First-principles data

Formula	System	Theory	Remark	Result
a-Si3N4 surface bearing 4.3 NH2 groups and 4.3 NH groups per nm²	reaction [C2H3O2]* + Ru(PhEt)(Et-chd) → [C2H3O2]Ru(PhEt)* + Et-chd (Ru(PhEt)(Et-chd) = (1-ethyl-1,4-cyclohexadiene)(ethylbenzene)ruthenium) at a full inhibitor layer of acetic acid (bound by AcOH + NH2* → C2H3O2* + NH3; 4.3 per nm²), 1.16 nm² slab cell, gas phase at 10 Pa	transition-state theory on HSE06-D3(BJ)//r2SCAN+rVV10	not checked against measurements; crowded by its periodic images; from a constrained structure, not a true saddle; its edge-sharing tetrahedra may be unusually reactive; one patch of a glass that a learned potential made; the products lie above the transition state; the slab has a lower form; with estimated vibrations	Arrhenius activation energy at 250 °C, relative to the adsorbed state 2.61 eV; decadic logarithm of the rate coefficient in s⁻¹ for reaction out of the adsorbed state at 250 °C -9.6
the gas-phase dissociative ionization e⁻ + HfF4(PH3) → HfF3(PH3)⁺ + F + 2 e⁻	-	PBE0-D3(BJ)//ωB97X-D3(BJ)	not checked against measurements	thermochemical reaction threshold ΔE(0 K) 12.85 eV
gas-phase reaction AlCl2(NCO) → AlCl2 + NCO	-	CCSD(T)//PBE0-D3(BJ)	not checked against measurements	bond-breaking enthalpy at 298 K 502.0 kJ/mol
an adlayer of IrCp on Ir(211)	1.82 nm² cell	optB88-vdW//rev-vdW-DF2	not checked against measurements; a forced packing, past saturation	adsorbate formation energy averaged over the layer, 4.9 nm⁻², with chemical potentials set by Ir(s), CH4(g) and H2(g) 5.28 eV
a free-standing (100) film of 6 cation layers cut from cubic (Fm-3m) HfO2	bare, held to its symmetry	r2SCAN+rVV10	the same calculation in HSE06 missed its lab check; keeps its phase only while its symmetry is held; the k-mesh can miss a band edge	average bulk-referenced IP of the two surfaces 8.12 eV
gas-phase Ga(CF3)⁺ production via e⁻ + Ga(CF3)2 → Ga(CF3)⁺ + CF3 + 2e⁻	-	r2SCAN-D4//ωB97X-D3(BJ)	not checked against measurements	thermochemical reaction threshold ΔE(0 K) 9.57 eV
transition state (TS) of HCl(g) + Si(CH3)(OSiH3)3(g) → CH4(g) + SiCl(OSiH3)3(g)	singlet path; second reactant: a molecular model of a methyl; surface modeled: a low-k organosilicate	ωB97X-D3(BJ)	-	incipient Si–Cl bond distance 2.81 angstrom; Mayer bond index for the forming Si-Cl bond 0.31
amorphous InGaZnO4 quenched at 270 K/ps	O atom (bonded to 2 In and 1 Zn; 2.13 Å from the defect) at an O vacancy (charge +2; the missing O was bonded to 1 In and 3 Zn; nearest metals Zn at 1.9 Å, Zn at 2.1 Å, In at 2.6 Å, Zn at 2.9 Å and Ga at 3.3 Å)	HSE06 on r2SCAN geometries	such values missed their lab check; a learned potential made the glass; includes a lasting rearrangement of the glass	oxygen-17 quadrupolar coupling C_Q 6.14 MHz
h-BN	germanium on the boron site	HSE06	this method missed its lab check	q_max (stable charge states) 1 e; lowest stable defect charge state -1 e
surface reaction Si2H6_ad → SiH3SiH2_ad + H_ad on Si-precovered, Si-terminated C54-TiSi2(111) (8.8 Si_ad nm⁻²)	lateral cell area: 1.36 nm²	r2SCAN+rVV10//rev-vdW-DF2	the same calculation in rev-vdW-DF2 missed its lab check on clean surfaces' barriers	forward activation barrier from the adsorbed reactant 0.82 eV; reverse barrier height, Eb,rev, from products at infinite separation on the surface 1.63 eV; apparent activation energy relative to the gas-phase reactant 0.48 eV
substitutional C on the Si site at the Si-terminated CoSi2(111)/Ru(0001) coincidence interface	1 solute per 0.86 nm², 7:13 surface unit cell match, twist angle 5.2°, Ru strain 2% and 2%	PBEsol	the same calculation in r2SCAN missed its lab check; an idealized interface, with no sites tried inside the Ru; the conductor would break within itself first	Rice-Wang embrittlement energy per solute atom, signed negative for embrittlers and positive for cohesion enhancers, solute ending up on the Ru fracture surface -0.43 eV
rhombohedral perovskite AlLaO3	C_i diffusion, path: the lowest for long-range travel within one plane, charge +4	HSE06	not checked against measurements	diffusion barrier 2.01 eV